When a (110)-oriented AgCuIn<sub>2</sub>Bi<sub>2</sub> surface [F222, no. 22] (7.2 Å thick film) is calculated with PET-MAD-S 1.6 (machine-learned potential), the γ<sub>surf</sub> is 0.4 J m-2.
When the (100) surface of Mg2CdZnO4 [I-42m] (4.7 Å film) is calculated with r²SCAN+D3(BJ)-ATM, the γ<sub>surf</sub> is 2.6 J m-2.